At the rVV10 level, monoclinic Ge2H12B2N2 (P2_1/c, #14) (at 4 GPa) shows a directionally averaged hole effective mass (harmonic mean) of 1.280 m_0.
According to TASK, hexagonal cesium rubidium sodium arsenide (CsRbNaAs) (P6_3mc, #186) (at 1 GPa) (remark: doubtful) has a directionally averaged hole effective mass (harmonic mean) of 1.663 m_0.
According to r²SCAN+rVV10, tetragonal mercury lead sulfide (HgPbS2) (P-4m2, #115) (remark: doubtful) has a directionally averaged hole effective mass (harmonic mean) of 0.890 m_0.
According to DFT-PBEsol, monoclinic BaMgAsO4F (C2/c, #15) (remark: doubtful) has a directionally averaged hole effective mass (harmonic mean) of 2.470 m_0.
At the DFT-PBEsol level, tetragonal manganese tin selenide (Mn2SnSe4) (I-42m, #121) shows a directionally averaged hole effective mass (harmonic mean) of 1.211 m_0, a Voigt–Reuss–Hill shear modulus of 13.95 GPa, a Hill Young's modulus EH of 35.92 GPa, a largest local spin magnetic moment μ_spin of 3.914 μ_B and a Poisson's ratio (Voigt–Reuss–Hill average) of 0.288.
At the TASK level, tetragonal strontium molybdenum sulfide (SrMoS4) (I4_1/amd, #141) (+4.5% biaxial strain in the (001) plane, other dimensions held) shows a directionally averaged hole effective mass (harmonic mean) of 2.377 m_0.
According to DFT-r2SCAN, monoclinic K4AuCuAsP (Cm, #8) (at 3 GPa) (remark: doubtful) has a directionally averaged hole effective mass (harmonic mean) of 2.375 m_0.
According to rMS-RPBEl, zinc-blende Si0.5Sn0.5 has a directionally averaged hole effective mass (harmonic mean) of 0.107 m_0.
According to DFT-PBEsol, Sr3V2O8 (C2) (-0.8% biaxial strain in the (001) plane) (remark: doubtful) has a directionally averaged hole effective mass (harmonic mean) of 1.965 m_0.
Experimentally, unstrained ZnO (P63mc) has a hole mass of 0.59 m_e (overall value). According to r²SCAN+D3(BJ), ZnO (P3m1) (+3.6% biaxial strain in the (0001) plane) has a directionally averaged hole effective mass (harmonic mean) of 0.546 m_0.
According to DFT-PBEsol, scheelite-type LuVO4 (I4_1/a, #88) (+2.4% uniaxial strain along [100]) (remark: doubtful) has a directionally averaged hole effective mass (harmonic mean) of 1.931 m_0.
According to DFT-PBEsol, InSeF (C2/m) has a directionally averaged hole effective mass (harmonic mean) of 0.675 m_0.
According to TASK, orthorhombic CO2 (Pbcn, #60) (at 1.5 GPa) (remark: doubtful) has a directionally averaged hole effective mass (harmonic mean) of 3.192 m_0.
According to DFT (LDA), trigonal Ca2AsI (P3m1, #156) (+2.25% shear strain between [0001] and [1-100]) (remark: doubtful) has a directionally averaged hole effective mass (harmonic mean) of 0.976 m_0.
According to rVV10, C10H6Se2 (P-1) (at 0.5 GPa) has a directionally averaged hole effective mass (harmonic mean) of 1.737 m_0.
According to rev-vdW-DF2, trigonal ordered Ga0.5Al0.5Te0.125Se0.875 (P3m1, #156) (-0.75% biaxial strain in the (0001) plane) has a directionally averaged hole effective mass (harmonic mean) of 0.273 m_0, a total energy per atom referenced to zero strain of 1.058 meV per atom and an average in-plane stress (tensile positive) of -0.816 GPa.
According to DFT-r2SCAN, rhombohedral zinc aluminum tin oxide (ZnAl2SnO6) (R3, #146) (R3 order with 77% unlike pairs) has a directionally averaged hole effective mass (harmonic mean) of 2.211 m_0 and a total energy with respect to the R3 configuration with 100% unlike-atom pairs of 5.136 meV per atom.
At the TASK level, KYS2 (P63/mmc) shows a directionally averaged hole effective mass (harmonic mean) of 0.795 m_0.
According to TASK, orthorhombic cesium niobium sulfide (CsNbS3) (Amm2, #38) has a directionally averaged hole effective mass (harmonic mean) of 0.852 m_0.
When GaSe (phase not stated) is measured, the hole mass is 0.5 m_e (density-of-states, approximate value, p-type, Hall constant). At the r²SCAN+D3(BJ) level, 3R-GaSe (+0.5% uniaxial strain along [11-20]) shows a directionally averaged hole effective mass (harmonic mean) of 0.311 m_0, a total energy per atom referenced to zero strain of 0.156 meV per atom and a uniaxial normal stress (compression negative) of 0.472 GPa.
According to r²SCAN+rVV10, LaYO2Te (I4mm) (-2.4% biaxial strain in the (001) plane) has a directionally averaged hole effective mass (harmonic mean) of 0.459 m_0, a total energy per atom referenced to zero strain of 14.77 meV per atom and an average in-plane stress (tensile positive) of -4.967 GPa.
At the DFT-PBEsol level, cubic magnesium iron hydride (Mg2FeH6) (Fm-3m, #225) (remark: doubtful) shows a directionally averaged hole effective mass (harmonic mean) of 6.803 m_0.
According to optB88-vdW, orthorhombic ZrSi2O6 (C222, #21) (at 5 GPa) (remark: doubtful) has a directionally averaged hole effective mass (harmonic mean) of 1.693 m_0.
At the r²SCAN+D3(BJ) level, Mg3Sn2ZnO6 (P4mm) (at 6 GPa) (remark: doubtful) shows a directionally averaged hole effective mass (harmonic mean) of 1.594 m_0.